DFT results

HISS predicts that monoclinic CoAgTe4 (P2/m) (pressurized to 1.5 GPa) has a density of states within about 0.2 eV of the Fermi energy of 0.256 states/eV per atom. r2SCAN meta-GGA gives ZrIrAgIn (F-43m) a density of states within about 0.2 eV of the Fermi energy of 0.684 states/eV per atom and a Fermi-surface average of vF of 3.954 10⁵ m/s. PBEsol+D3(BJ) gives tetragonal AgCu2I4 (P-42m) a density of states within about 0.2 eV of the Fermi energy of 0.822 states/eV per atom. DFT-LDA predicts that orthorhombic Co4Ni (Immm) ((100) biaxial strain, ε = +1.2%) has a density of states within about 0.2 eV of the Fermi energy of 1.207 states/eV per atom, an electron spin polarization in an energy window around EF of -72.30 % and a highest spin moment of any atom of 1.613 μ_B. SOGGA11 gives orthorhombic ScTi2N (Cmmm) a density of states within about 0.2 eV of the Fermi energy of 0.910 states/eV per atom, a Fermi-surface average of vF of 2.468 10⁵ m/s, a Drude plasma energy ħω_p averaged over directions of 3.522 eV and a product of resistivity and electron mean free path, averaged over directions of 11.70 10⁻¹⁶ Ω m². r2SCAN+rVV10 gives tetragonal FeNi2Cu (P4/mmm) (at the lattice parameters of FePd2Cu) a density of states within about 0.2 eV of the Fermi energy of 0.631 states/eV per atom, a Fermi-surface average of vF of 4.343 10⁵ m/s, an electron spin polarization in an energy window around EF of -47.79 % and a highest spin moment of any atom of 3.284 μ_B. r2SCAN meta-GGA gives rhombohedral La2Au (R-3m) a density of states within about 0.2 eV of the Fermi energy of 1.558 states/eV per atom, a Fermi-surface average of vF of 2.589 10⁵ m/s, a Drude plasma energy ħω_p averaged over directions of 3.487 eV, an in-plane Drude plasma frequency of 3.606 eV, a Drude plasma energy ħω_p along the c axis of 3.237 eV and a product of resistivity and electron mean free path, averaged over directions of 13.41 10⁻¹⁶ Ω m². HSEsol gives hexagonal La2AuZnSi2 (P-6m2) a density of states within about 0.2 eV of the Fermi energy of 0.667 states/eV per atom.